Computed values

The Zr_Hf-Zr_Hf associate in polar orthorhombic hafnium(IV) oxide (space group Pca21, no. 29) (charge -1, spin 1/2, about C1 symmetry, nucleus: Zr with 7 O at 2.08 to 2.27 Å, part of the defect and with the most spin) was studied in PBEsol on HSE06 geometries (remark: the electron may be partly the host's own), where its spin density integrated over the atom's Voronoi cell equals 0.272 electrons.
S on Si's site next to Zn on Si's site in diamond cubic Si (space group Fd-3m) (charge +1, spin 1/2, about Cs symmetry, nucleus: Si with 4 Si at 2.35 to 2.37 Å, 2.36 Å from the atom with the most spin, mean of 2 alike) was studied in r2SCAN on HSE06 geometries (remark: probably depends on the cell's size), where its spin density integrated over the atom's Voronoi cell equals 0.033 electrons.